Q: What does DFT (PBEsol) give for C-doped Σ7 (21-30)[0001] symmetric tilt grain boundary of hcp Ru (Γ = 1/0.61 atoms/nm²) (remark: the same calculation in r2SCAN missed its lab check)?
A: The impurity segregation energy at the preferred site with respect to an interstitial position in bulk Ru (negative = exothermic) is -1.30 eV.